GaCdAsS (space group R3m) was studied in DD-r2SCANH with spin-orbit coupling, where its offset of the lowest direct gap above the band gap computed with DD-r²SCANH equals 0.00 eV.

Within r²SCAN, a (001)-oriented surface of BaZrTe3 (barium zirconium telluride) (space group Pnma) is found to have a surface formation energy of 0.4 J m-2.

Sr2FeAlO6 (strontium iron aluminum oxide) (space group P4/mmm) was studied in r²SCAN, where its net magnetization equals 0.4 μ_B/atom.

The (411) surface of Ni8Si (space group I4/mmm) was studied in r²SCAN, where its surface formation energy equals 2.3 J m-2.